formula & space group & case & method & remark & magnetization M [μB per atom] \\
\hline
Co3PdN & Pm-3m & - & HSE06 hybrid DFT & - & 1.2 \\
PtNO$_2$F$_6$ & Cmmm & external pressure of 3 GPa & r²SCAN+D3(BJ) & - & 0.1 \\
ilmenite-type NaMnCl$_3$ & - & +3% equibiaxial strain in (11$\bar{2}$0) & HSE06 hybrid DFT & - & 1.0 \\
MnCoTe & F-43m & - & TM & - & 1.3 \\
MnGaSn intermetallic & I4mm & +1% equibiaxial strain in (001) & r2SCAN meta-GGA & - & 0.0 \\
BaIr intermetallic & R$\bar{3}$m & external pressure of 8 GPa & r²SCAN+SOC & doubtful & 0.0 \\
VZn3 & Cmcm & - & TM & - & 0.2 \\
CoBi2O6 & P-31m & - & LDA+U & - & 0.3 \\